Relaxed structures from a DFT study of Zn on Ga's site next to interstitial H in GaP (F-43m)

They can include metastable forms, forms that only their symmetry keeps from distorting, and reference structures, such as a clean host or a free molecule. Many lattices were held, and may come from another functional. Learned potentials proposed many of the starting structures, and made any amorphous part.

A supercell with the defect (107 Ga, 1 H, 108 P and 1 Zn atoms), relaxed in r2SCAN:
217
Lattice="0 0 16.3558 0 16.3559 0 -16.3559 0 0" pbc="T T T"
Ga 0.001 0 -0.001
Ga -13.629 2.727 -0.002
Ga -10.901 5.449 -0.001
Ga -10.905 10.902 0
Ga -5.451 10.905 -0.002
Ga -13.63 13.629 0
Ga -2.728 13.632 -0.001
P -14.951 6.79 1.324
P -1.385 9.58 1.327
P -14.992 1.363 1.362
P -9.539 1.36 1.361
P -4.09 1.361 1.361
P -12.258 4.08 1.363
P -6.816 4.088 1.361
P -1.357 4.09 1.357
P -9.541 6.815 1.361
P -4.089 6.821 1.356
P -12.27 9.544 1.36
P -6.815 9.541 1.362
P -14.99 12.264 1.361
P -9.539 12.268 1.36
P -4.098 12.275 1.363
P -12.265 14.995 1.361
P -6.818 14.996 1.361
P -1.362 14.993 1.361
Zn -16.005 8.523 2.385
Ga -13.629 -0.001 2.726
Ga -10.899 2.721 2.724
Ga -5.475 2.702 2.722
Ga -0.002 2.723 2.726
Ga -2.798 5.382 2.697
Ga -13.616 5.459 2.716
Ga -8.18 5.451 2.724
Ga -10.904 8.183 2.721
Ga -5.454 8.177 2.725
Ga -13.601 10.933 2.747
Ga -8.178 10.905 2.725
Ga -2.719 10.918 2.715
Ga -16.351 13.63 2.721
Ga -10.891 13.642 2.723
Ga -5.457 13.635 2.724
Ga -8.181 16.353 2.724
Ga -2.727 16.353 2.724
H -0.751 7.43 3.46
P -12.265 1.361 4.088
P -6.827 1.351 4.093
P -1.363 1.359 4.089
P -14.985 4.087 4.081
P -9.54 4.087 4.089
P -4.127 4.051 4.1
P -12.26 6.816 4.088
P -6.818 6.815 4.088
P -9.541 9.542 4.088
P -4.091 9.549 4.081
P -14.952 9.584 4.117
P -12.241 12.292 4.096
P -6.817 12.269 4.088
P -1.362 12.274 4.088
P -14.992 14.993 4.089
P -9.536 14.997 4.091
P -4.091 14.993 4.089
P -1.559 6.62 4.285
Ga -13.617 8.188 5.445
Ga -16.346 10.919 5.446
Ga -10.904 -0.001 5.453
Ga -13.627 2.724 5.452
Ga -8.183 2.723 5.453
Ga -2.731 2.708 5.456
Ga -16.323 5.382 5.52
Ga -5.469 5.447 5.456
Ga -10.902 5.453 5.451
Ga -8.18 8.179 5.453
Ga -2.796 8.212 5.52
Ga -10.901 10.904 5.455
Ga -5.454 10.908 5.451
Ga -13.629 13.633 5.455
Ga -8.179 13.629 5.453
Ga -2.725 13.632 5.451
Ga -5.455 16.351 5.453
Ga 0.001 16.354 5.453
P -14.992 1.361 6.816
P -9.543 1.361 6.817
P -4.095 1.354 6.821
P -12.266 4.089 6.814
P -6.823 4.083 6.821
P -1.374 4.053 6.849
P -14.986 6.822 6.815
P -9.54 6.815 6.816
P -4.124 6.804 6.849
P -12.258 9.54 6.824
P -6.816 9.542 6.815
P -1.356 9.549 6.816
P -14.993 12.276 6.825
P -9.539 12.268 6.817
P -4.089 12.268 6.814
P -12.265 14.994 6.818
P -6.816 14.99 6.817
P -1.363 14.993 6.816
Ga -13.628 -0.001 8.179
Ga -8.179 -0.001 8.179
Ga -16.353 2.704 8.199
Ga -10.905 2.725 8.179
Ga -5.455 2.723 8.181
Ga -2.731 5.447 8.194
Ga -13.627 5.452 8.179
Ga -8.183 5.451 8.18
Ga -10.899 8.179 8.182
Ga -5.473 8.181 8.199
Ga -0.001 8.177 8.18
Ga -13.628 10.905 8.178
Ga -8.178 10.905 8.179
Ga -2.727 10.907 8.18
Ga -10.903 13.63 8.179
Ga -5.453 13.629 8.179
Ga 0.001 13.635 8.183
Ga -2.727 16.351 8.181
P -12.267 1.362 9.541
P -6.817 1.36 9.543
P -14.992 4.088 9.542
P -9.543 4.087 9.542
P -4.095 4.083 9.548
P -12.265 6.815 9.542
P -1.363 6.815 9.544
P -14.992 9.541 9.54
P -9.538 9.542 9.543
P -4.09 9.542 9.542
P -12.266 12.267 9.541
P -6.815 12.267 9.541
P -1.362 12.268 9.542
P -14.991 14.995 9.544
P -9.541 14.992 9.542
P -4.091 14.99 9.543
P -1.367 1.352 9.552
P -6.826 6.81 9.551
Ga -10.904 -0.001 10.905
Ga -5.453 -0.001 10.905
Ga -13.628 2.725 10.904
Ga -8.179 2.725 10.905
Ga -2.727 2.723 10.908
Ga -10.904 5.451 10.904
Ga -5.455 5.451 10.908
Ga 0.002 5.451 10.906
Ga -13.629 8.178 10.904
Ga -8.18 8.179 10.906
Ga -2.727 8.179 10.906
Ga -10.904 10.905 10.903
Ga -5.453 10.906 10.905
Ga 0.001 10.904 10.904
Ga -13.628 13.63 10.904
Ga -8.179 13.629 10.905
Ga -2.727 13.629 10.904
Ga -16.354 16.354 10.906
P -14.991 1.361 12.265
P -9.541 1.362 12.267
P -4.091 1.361 12.269
P -12.266 4.087 12.265
P -6.816 4.087 12.269
P -1.363 4.088 12.267
P -14.992 6.815 12.267
P -9.536 6.812 12.261
P -4.09 6.815 12.266
P -12.266 9.542 12.265
P -6.817 9.542 12.264
P -1.363 9.542 12.267
P -14.991 12.268 12.265
P -9.541 12.267 12.267
P -4.091 12.267 12.266
P -12.266 14.992 12.267
P -6.816 14.992 12.267
P -1.365 14.998 12.262
Ga -13.628 0 13.629
Ga -8.178 -0.001 13.63
Ga -2.727 -0.001 13.63
Ga -10.904 2.725 13.629
Ga -5.452 2.725 13.631
Ga 0.001 2.722 13.626
Ga -13.629 5.449 13.627
Ga -8.178 5.45 13.629
Ga -2.725 5.453 13.629
Ga -16.352 8.181 13.63
Ga -10.892 8.18 13.617
Ga -5.456 8.179 13.625
Ga -13.631 10.902 13.631
Ga -8.177 10.905 13.629
Ga -2.729 10.904 13.628
Ga -16.353 13.642 13.617
Ga -10.904 13.629 13.63
Ga -5.452 13.63 13.629
P -12.266 1.363 14.992
P -6.815 1.362 14.992
P -1.362 1.362 14.991
P -14.994 4.081 14.986
P -9.539 4.087 14.991
P -4.088 4.089 14.992
P -12.242 6.809 14.968
P -6.816 6.815 14.99
P -1.362 6.816 14.988
P -14.992 9.543 14.996
P -9.539 9.542 14.991
P -4.096 9.54 14.986
P -12.267 12.267 14.992
P -6.815 12.267 14.992
P -1.368 12.292 14.968
P -14.991 14.995 14.991
P -9.541 14.992 14.992
P -4.091 14.994 14.992
Ga -16.346 5.46 16.345
Ga -13.602 8.158 16.327
Ga -2.717 8.19 16.346
Ga -0.02 10.931 16.33
Ga -10.904 0 16.354
Ga -5.453 -0.001 16.354
Ga -8.179 2.725 16.354
Ga -2.725 2.725 16.353
Ga -5.454 5.452 16.352
Ga -8.178 8.178 16.354
Ga -8.178 13.63 16.354
